Computed values

formula  method  remark  common logarithm of the number of holes per cubic centimeter  acceptor depth [eV]  base-10 logarithm of the compensating charge per cubic centimeter  dopant chemical potential relative to saturation [eV]
4H-SiC crystal grown in hydrogen (10^−1 bar, 1500 °C, anion share 1) with Al incorporated at 10^17.8 cm⁻³ and then heat-treated at 1200 °C  VASP (PBEsol with hybrid band edges)  hydrogen from H2 or its compound with the anion, whichever gives it the lower chemical potential  15.75  0.354  12.69  -0.943